{"formula": "ordered TaW4.5Mo0.5(10-10) surface", "sg": "P-3m1, #164", "case": "thickness t = 3.9 Å", "xc": "HSE06", "workfunction [eV]": 4.25}
{"formula": "Pd-Al compound PdAl", "sg": "P2_13, #198", "case": "(110) surface, thickness t = 3.4 Å", "xc": "r²SCAN", "workfunction [eV]": 4.48}
{"formula": "Ba-Sr-Ca compound Ba2Sr6Ca", "sg": "C2/m, #12", "case": "(110) surface, thickness t = 10.8 Å", "xc": "GGA-PBEsol", "workfunction [eV]": 2.40}
{"formula": "copper gallium telluride Cu4GaTe5", "sg": "R3m, #160", "case": "(11-20) surface, thickness t = 4.2 Å", "xc": "MVS", "workfunction [eV]": 5.57}
{"formula": "Zr-Nb-Pd compound Zr4NbPd3", "sg": "P4/mmm, #123", "case": "(110) surface, thickness t = 12.0 Å", "xc": "r2SCAN+D3(BJ)", "workfunction [eV]": 3.87}
{"formula": "iridium nickel oxide IrNiO4", "sg": "I4_1md, #109", "case": "(110) surface, thickness t = 6.6 Å", "xc": "LDA", "remark": "doubtful", "workfunction [eV]": 6.62}
{"formula": "IrAu8", "sg": "I4/mmm", "case": "(110) surface, 18.2 Å film", "xc": "GGA-PBEsol", "workfunction [eV]": 5.27}
{"formula": "Ni2Sn3", "case": "(0001) film, about 12 Å thick, with Al for the outermost Sn", "xc": "HSE06", "workfunction [eV]": 4.39}
{"formula": "Hf-Ti-Ga compound HfTi5Ga6", "sg": "Immm, #71", "case": "(001) surface, thickness t = 11.9 Å", "xc": "r²SCAN", "workfunction [eV]": 4.06}
{"formula": "Mg2Zn2Al", "case": "(100) film, about 13 Å thick (on the ordered crystal's own axes), with In for the outermost Mg", "xc": "mBEEF", "workfunction [eV]": 4.38}
{"formula": "Nb-Pt-Au compound NbPtAu", "sg": "Cmcm, #63", "case": "(001) surface, thickness t = 4.6 Å", "xc": "r²SCAN", "workfunction [eV]": 4.76}
{"formula": "Mg-Ir-Zn compound Mg2Ir3Zn6", "case": "film, in (100) orientation,, ca. 9 Å thick, in the ordered crystal's own setting, outermost Mg sites occupied by Ca", "xc": "r²SCAN", "workfunction [eV]": 3.18}
{"formula": "Zr-Cu-Ga compound ZrCu2Ga", "sg": "Fm-3m, #225", "case": "(110) surface, thickness t = 4.3 Å", "xc": "rev-vdW-DF2", "workfunction [eV]": 4.52}
{"formula": "TaAu5", "sg": "P-62m", "case": "(10-10) surface, 17.1 Å film", "xc": "GGA-PBEsol", "workfunction [eV]": 5.27}
{"formula": "Ti-Nb-V-Ir compound TiNbVIr", "case": "film, in (110) orientation,, approximately 13 Å thick, with Ru on the outermost Ir sites", "xc": "HSE06", "workfunction [eV]": 4.43}
{"formula": "titanium gallium carbide Ti2GaC", "sg": "R-3m, #166", "case": "(11-20) surface, thickness t = 4.6 Å", "xc": "GGA-PBEsol", "workfunction [eV]": 3.73}
{"formula": "scandium sulfide Sc3S2", "sg": "R-3c, #167", "case": "(0001) surface, thickness t = 11.7 Å", "xc": "LDA", "workfunction [eV]": 4.29}
{"formula": "V-W-Mo compound VW8Mo4", "sg": "R-3m, #166", "case": "(10-11) surface, thickness t = 3.8 Å", "xc": "r²SCAN", "workfunction [eV]": 4.19}
{"formula": "barium palladium phosphide BaPdP", "sg": "P-6m2, #187", "case": "(11-20) surface, thickness t = 4.2 Å", "xc": "r²SCAN", "workfunction [eV]": 2.67}
{"formula": "Th-Cd compound ThCd2", "sg": "P6/mmm, #191", "case": "(11-20) surface, thickness t = 10.0 Å", "xc": "HISS", "workfunction [eV]": 4.04}
{"formula": "YSc2Al6", "sg": "P6/mmm", "case": "(10-10) surface, 6.7 Å film", "xc": "r²SCAN", "workfunction [eV]": 4.45}
{"formula": "Ta-W compound Ta2W", "case": "film, in (110) orientation,, film thickness ~9 Å, {611}-oriented with respect to the parent cubic axes", "xc": "BEEF-vdW", "workfunction [eV]": 4.06}
{"formula": "Ti-Ta-Mo compound TiTaMo3", "sg": "Fmm2, #42", "case": "(010) surface, thickness t = 4.5 Å", "xc": "r²SCAN", "workfunction [eV]": 4.62}
{"formula": "cobalt chromium arsenide CoCrAs2", "sg": "Pmn2_1, #31", "case": "(100) surface, thickness t = 3.5 Å", "xc": "r²SCAN", "workfunction [eV]": 5.14}